{"compound": "WMo2SnS8", "space_group": "Pm", "method": "PBEsol+DMFT", "maximum long-time d-shell magnetic moment in the paramagnetic phase [μB]": 0.153, "largest instantaneous d-electron local moment [μB]": 1.763, "quasiparticle mass renormalisation": 1.097}
{"compound": "MnFe5Pd2", "space_group": "Cmmm, no. 65", "method": "PBEsol+DMFT", "maximum long-time d-shell magnetic moment in the paramagnetic phase [μB]": 3.759, "largest instantaneous d-electron local moment [μB]": 3.877}
{"compound": "Zr2VPt", "space_group": "P4/mmm", "system": "neutral V vacancy, 32-atom cell", "method": "PBEsol+DMFT", "maximum long-time d-shell magnetic moment in the paramagnetic phase [μB]": 1.319, "largest instantaneous d-electron local moment [μB]": 2.291}
{"compound": "TiFeIrGa", "space_group": "F-43m, no. 216", "method": "PBEsol+DMFT", "maximum long-time d-shell magnetic moment in the paramagnetic phase [μB]": 0.116, "largest instantaneous d-electron local moment [μB]": 1.685}
{"compound": "Sc2CrF8", "space_group": "C2/m", "method": "PBEsol+DMFT", "maximum long-time d-shell magnetic moment in the paramagnetic phase [μB]": 3.938, "largest instantaneous d-electron local moment [μB]": 3.963}
{"compound": "CZTS", "space_group": "I-42m, no. 121", "system": "Sn-site Nb, 1 in 4", "method": "PBEsol+DMFT", "maximum long-time d-shell magnetic moment in the paramagnetic phase [μB]": 0.925, "largest instantaneous d-electron local moment [μB]": 1.794}
{"compound": "Mn2CoAl", "space_group": "F-43m, no. 216", "system": "Al-site Pd, 1 in 8", "method": "PBEsol+DMFT", "maximum long-time d-shell magnetic moment in the paramagnetic phase [μB]": 3.247, "largest instantaneous d-electron local moment [μB]": 3.477}
{"compound": "VCo2Ge", "space_group": "I4/mmm, no. 139", "method": "PBEsol+DMFT", "maximum long-time d-shell magnetic moment in the paramagnetic phase [μB]": 0.580, "largest instantaneous d-electron local moment [μB]": 1.859, "quasiparticle mass renormalisation": 1.930}
{"compound": "FeCo2Pt", "space_group": "P4mm", "system": "neutral Co vacancy (next to 8 Co and 4 Fe), 32-atom cell", "method": "PBEsol+DMFT", "maximum long-time d-shell magnetic moment in the paramagnetic phase [μB]": 2.463, "largest instantaneous d-electron local moment [μB]": 2.740}
{"compound": "VW2TaS8", "space_group": "P3m1", "method": "PBEsol+DMFT", "maximum long-time d-shell magnetic moment in the paramagnetic phase [μB]": 0.581, "largest instantaneous d-electron local moment [μB]": 1.852}
{"compound": "Co7Ag3", "space_group": "Amm2, no. 38", "method": "PBEsol+DMFT", "maximum long-time d-shell magnetic moment in the paramagnetic phase [μB]": 1.305, "largest instantaneous d-electron local moment [μB]": 1.767, "quasiparticle mass renormalisation": 3.498}
{"compound": "Mn5Fe", "system": "(010) film, about 11 Å thick", "method": "PBEsol+DMFT", "maximum long-time d-shell magnetic moment in the paramagnetic phase [μB]": 2.645, "largest instantaneous d-electron local moment [μB]": 3.097}
{"compound": "stannite copper zinc germanium selenide", "system": "Cu-site Co, 1 in 8", "method": "PBEsol+DMFT", "maximum long-time d-shell magnetic moment in the paramagnetic phase [μB]": 1.922, "largest instantaneous d-electron local moment [μB]": 1.995}
{"compound": "Fe3AlSi2", "space_group": "P6/mmm, no. 191", "method": "PBEsol+DMFT", "maximum long-time d-shell magnetic moment in the paramagnetic phase [μB]": 0.909, "largest instantaneous d-electron local moment [μB]": 1.846, "quasiparticle mass renormalisation": 2.405}
{"compound": "L12-ordered Fe3Pt", "method": "PBEsol+DMFT", "maximum long-time d-shell magnetic moment in the paramagnetic phase [μB]": 2.270, "largest instantaneous d-electron local moment [μB]": 2.642}
{"compound": "Co2PtNi2", "space_group": "R-3m", "method": "PBEsol+DMFT", "maximum long-time d-shell magnetic moment in the paramagnetic phase [μB]": 1.401, "largest instantaneous d-electron local moment [μB]": 1.816, "quasiparticle mass renormalisation": 3.610}
{"compound": "CaFeGe2O6", "space_group": "C2/c, no. 15", "method": "PBEsol+DMFT", "maximum long-time d-shell magnetic moment in the paramagnetic phase [μB]": 3.856, "largest instantaneous d-electron local moment [μB]": 3.875}
{"compound": "Ba3MnGe2O8", "space_group": "P-3m1", "system": "neutral Mn-on-Ge antisite, 28-atom cell", "method": "PBEsol+DMFT", "maximum long-time d-shell magnetic moment in the paramagnetic phase [μB]": 4.834, "largest instantaneous d-electron local moment [μB]": 4.850}
{"compound": "TaCoTe5", "space_group": "Cmcm", "method": "PBEsol+DMFT", "maximum long-time d-shell magnetic moment in the paramagnetic phase [μB]": 0.124, "largest instantaneous d-electron local moment [μB]": 1.320, "quasiparticle mass renormalisation": 1.105}
{"compound": "wolframite-type scandium niobate", "space_group": "P2/c, no. 13", "system": "Sc-site Mn, 1 in 4", "method": "PBEsol+DMFT", "maximum long-time d-shell magnetic moment in the paramagnetic phase [μB]": 3.880, "largest instantaneous d-electron local moment [μB]": 3.960}
{"compound": "CsCl-type iron monoaluminide", "system": "Fe-site Sn, 1 in 16", "method": "PBEsol+DMFT", "maximum long-time d-shell magnetic moment in the paramagnetic phase [μB]": 0.891, "largest instantaneous d-electron local moment [μB]": 1.842}
{"compound": "LaMnRuP2", "space_group": "I-4m2, no. 119", "method": "PBEsol+DMFT", "maximum long-time d-shell magnetic moment in the paramagnetic phase [μB]": 0.424, "largest instantaneous d-electron local moment [μB]": 1.957, "quasiparticle mass renormalisation": 1.301}
{"compound": "ZrCr6P4", "space_group": "P-6m2, no. 187", "method": "PBEsol+DMFT", "maximum long-time d-shell magnetic moment in the paramagnetic phase [μB]": 0.713, "largest instantaneous d-electron local moment [μB]": 2.072, "quasiparticle mass renormalisation": 1.576}
{"compound": "Y5Ni2Te", "space_group": "Fmmm, no. 69", "method": "PBEsol+DMFT", "maximum long-time d-shell magnetic moment in the paramagnetic phase [μB]": 0.031, "largest instantaneous d-electron local moment [μB]": 1.030}
{"compound": "trirutile Ta2VO6", "system": "vanadium-site Sc, 1 in 4", "method": "PBEsol+DMFT", "remark": "not the ground state", "maximum long-time d-shell magnetic moment in the paramagnetic phase [μB]": 2.895, "largest instantaneous d-electron local moment [μB]": 2.997}
{"compound": "beta-Y2Si2O7", "space_group": "C2/m", "system": "Mo substituting for Si, 1 in 6", "method": "PBEsol+DMFT", "maximum long-time d-shell magnetic moment in the paramagnetic phase [μB]": 1.776, "largest instantaneous d-electron local moment [μB]": 2.142}
{"compound": "Co2Pt3Ni4", "space_group": "C2/m, no. 12", "method": "PBEsol+DMFT", "maximum long-time d-shell magnetic moment in the paramagnetic phase [μB]": 1.325, "largest instantaneous d-electron local moment [μB]": 1.803, "quasiparticle mass renormalisation": 2.478}
{"compound": "dinickel boride", "space_group": "I4/mcm, no. 140", "method": "PBEsol+DMFT", "maximum long-time d-shell magnetic moment in the paramagnetic phase [μB]": 0.078, "largest instantaneous d-electron local moment [μB]": 1.040}
{"compound": "Mn2FeCo", "space_group": "I-4m2, no. 119", "method": "PBEsol+DMFT", "maximum long-time d-shell magnetic moment in the paramagnetic phase [μB]": 0.926, "largest instantaneous d-electron local moment [μB]": 2.256, "quasiparticle mass renormalisation": 1.992}
{"compound": "Heusler ZrNi2Ga(1 1 0) slab", "system": "4.3 Å film", "method": "PBEsol+DMFT", "maximum long-time d-shell magnetic moment in the paramagnetic phase [μB]": 0.055, "largest instantaneous d-electron local moment [μB]": 1.019, "quasiparticle mass renormalisation": 1.105}
{"compound": "La2MnPt9", "space_group": "P4/mmm, no. 123", "method": "PBEsol+DMFT", "maximum long-time d-shell magnetic moment in the paramagnetic phase [μB]": 4.091, "largest instantaneous d-electron local moment [μB]": 4.176}
{"compound": "ZrNbMn4", "space_group": "F-43m, no. 216", "system": "neutral Nb vacancy, 24-atom cell", "method": "PBEsol+DMFT", "maximum long-time d-shell magnetic moment in the paramagnetic phase [μB]": 1.359, "largest instantaneous d-electron local moment [μB]": 2.456}